[DFT (PBEsol)] ReSTe (F-43m, #216), +2% biaxial strain in the (111) plane: E_strained − E_unstrained = 7.865 meV atom⁻¹, average in-plane normal stress (+ tensile, − compressive) = 2.942 GPa
[rigid-ion Morse (force field)] hexagonal Gd2O3, +1% biaxial strain in the (10-10) plane: E_strained − E_unstrained = -0.429 meV atom⁻¹, average in-plane normal stress (+ tensile, − compressive) = -0.396 GPa
[rigid-ion Morse (force field)] theta-Al2O3, +3.38% shear strain between [100] and [010]: E_strained − E_unstrained = 3.933 meV atom⁻¹, shear stress σs = 4.178 GPa
[PET-OMat-S+D3(BJ) (machine-learned potential)] Bi2Se (P-3m1, #164), +0.75% shear strain between [11-20] and [1-100]: E_strained − E_unstrained = 0.052 meV atom⁻¹, shear stress σs = 0.117 GPa
[Stillinger-Weber (force field)] Hg4ZnSe2Te3 (R3m, #160), +3% shear strain between [0001] and [1-100]: E_strained − E_unstrained = 1.323 meV atom⁻¹, shear stress σs = 0.470 GPa
[PET-OMAD-S (machine-learned potential)] RhAuCu4 (Pmmm), +3% biaxial strain in the (001) plane: E_strained − E_unstrained = 12.68 meV atom⁻¹, average in-plane normal stress (+ tensile, − compressive) = 5.267 GPa
[DFT (r2SCAN)] ScBiS3 (R3c, #161), +2% biaxial strain in the (0001) plane, other dimensions held: E_strained − E_unstrained = 8.105 meV atom⁻¹, average in-plane normal stress (+ tensile, − compressive) = 2.638 GPa
[PET-OMat-S (machine-learned potential)] Fe7InN2 (Fm-3m, #225), +0.75% biaxial strain in the (001) plane: E_strained − E_unstrained = 1.206 meV atom⁻¹, average in-plane normal stress (+ tensile, − compressive) = 2.185 GPa
[PET-OMat-S (machine-learned potential)] AlGaTe2 (P4/nmm, #129), -1.5% biaxial strain in the (001) plane, other dimensions held: E_strained − E_unstrained = 3.559 meV atom⁻¹, average in-plane normal stress (+ tensile, − compressive) = -1.448 GPa
[MACE-MPA-0 (machine-learned potential)] Co2PdSiO4 (Fmm2, #42), +3% biaxial strain in the (001) plane: E_strained − E_unstrained = 7.180 meV atom⁻¹, average in-plane normal stress (+ tensile, − compressive) = 2.645 GPa
[DFT (LDA)] tellurobismuthite (Bi2Te3), +2.4% uniaxial strain along [0001]: E_strained − E_unstrained = 1.969 meV atom⁻¹, applied uniaxial stress (σ > 0 for tension) = 0.764 GPa
[DFT (PBEsol)] BaGe7P12 (R-3, #148), -1% biaxial strain in the (0001) plane: E_strained − E_unstrained = 1.716 meV atom⁻¹, average in-plane normal stress (+ tensile, − compressive) = -1.244 GPa
[DFT (PBEsol)] CaReF6 (R-3), -1.6% uniaxial strain along [0001] (remark: doubtful: the cell may not be fully relaxed): E_strained − E_unstrained = -0.096 meV atom⁻¹, applied uniaxial stress (σ > 0 for tension) = -0.270 GPa
[PET-MAD-S 1.6 (machine-learned potential)] Ta2Ir5RuGe4 (I4/mmm, #139), +1.6% biaxial strain in the (001) plane: E_strained − E_unstrained = 7.535 meV atom⁻¹, average in-plane normal stress (+ tensile, − compressive) = 5.021 GPa
[r²SCAN+D3(BJ)] Sc2CI2 (P-3m1, #164), -1.5% biaxial strain in the (0001) plane, other dimensions held: E_strained − E_unstrained = 6.602 meV atom⁻¹, average in-plane normal stress (+ tensile, − compressive) = -3.042 GPa
[MACE-MPA-0 (machine-learned potential)] BaSbAs (P21/m), +1% uniaxial strain along [001], other dimensions held: E_strained − E_unstrained = 0.579 meV atom⁻¹, applied uniaxial stress (σ > 0 for tension) = 0.557 GPa
[DFT (r2SCAN)] Hg3WN4 (I-42m, #121), +2% uniaxial strain along [001], other dimensions held: E_strained − E_unstrained = 2.577 meV atom⁻¹, applied uniaxial stress (σ > 0 for tension) = 2.825 GPa
[PET-OMAD-S (machine-learned potential)] L12 PdCu3 (Pm-3m), -1% uniaxial strain along [001]: E_strained − E_unstrained = 0.309 meV atom⁻¹, applied uniaxial stress (σ > 0 for tension) = -0.789 GPa
[DFT (PBEsol)] AlAsSSe3 (P1, #1), +0.8% uniaxial strain along [010]: E_strained − E_unstrained = -0.025 meV atom⁻¹, applied uniaxial stress (σ > 0 for tension) = 0.101 GPa
[SevenNet-0 (machine-learned potential)] Mn3AsCl2Br (Pm, #6), -1% biaxial strain in the (010) plane: E_strained − E_unstrained = 0.545 meV atom⁻¹, average in-plane normal stress (+ tensile, − compressive) = -0.291 GPa
[DFT (PBEsol)] Ag3AsS4 (Pmn21), -1% biaxial strain in the (100) plane: E_strained − E_unstrained = 1.226 meV atom⁻¹, average in-plane normal stress (+ tensile, − compressive) = -0.860 GPa
[PET-OMat-S+D3(BJ) (machine-learned potential)] TlGaSSe (P63mc, #186), +1.2% uniaxial strain along [11-20]: E_strained − E_unstrained = 0.602 meV atom⁻¹, applied uniaxial stress (σ > 0 for tension) = 0.648 GPa
[DFT (r2SCAN)] RuPdNi2B2 (Fmm2, #42), -1.6% biaxial strain in the (010) plane: E_strained − E_unstrained = 6.946 meV atom⁻¹, average in-plane normal stress (+ tensile, − compressive) = -7.108 GPa
[DFT (PBEsol)] MnPt3 (P4/mmm), +2.4% biaxial strain in the (001) plane (remark: doubtful): E_strained − E_unstrained = 15.66 meV atom⁻¹
[PET-OMAD-S (machine-learned potential)] HgZnSeTe (Pmn21, #31), +1% uniaxial strain along [100]: E_strained − E_unstrained = 0.377 meV atom⁻¹, applied uniaxial stress (σ > 0 for tension) = 0.434 GPa
[MACE-MPA-0 (machine-learned potential)] Nb2PtCo3 (R-3m), -1% uniaxial strain along [1-100]: E_strained − E_unstrained = 0.972 meV atom⁻¹, applied uniaxial stress (σ > 0 for tension) = -2.248 GPa
[DFT (PBEsol)] TiAu2 (I4/mmm), +0.75% biaxial strain in the (110) plane (remark: doubtful): E_strained − E_unstrained = 1.836 meV atom⁻¹
[PET-OMat-S (machine-learned potential)] U2N2Te (I4/mmm), +3.6% shear strain between [100] and [001]: E_strained − E_unstrained = 2.224 meV atom⁻¹, shear stress σs = 0.997 GPa
[DFT (PBEsol)] Sr4NbSb3O14 (Cm, #8), +1% biaxial strain in the (001) plane: E_strained − E_unstrained = 2.103 meV atom⁻¹, average in-plane normal stress (+ tensile, − compressive) = 2.622 GPa
[CHGNet 0.3.0 (machine-learned potential)] BaCoZnAl (R3m, #160), +4.5% biaxial strain in the (11-20) plane: E_strained − E_unstrained = 18.42 meV atom⁻¹, average in-plane normal stress (+ tensile, − compressive) = 2.786 GPa
[DFT (PBEsol)] Sc6TeSe (Amm2, #38), +1% biaxial strain in the (001) plane: E_strained − E_unstrained = 2.181 meV atom⁻¹, average in-plane normal stress (+ tensile, − compressive) = 1.486 GPa
[PET-MAD-S 1.6 (machine-learned potential)] CoPt3Al12 (P4/mmm, #123), -2.25% biaxial strain in the (001) plane, other dimensions held: E_strained − E_unstrained = 15.09 meV atom⁻¹, average in-plane normal stress (+ tensile, − compressive) = -8.048 GPa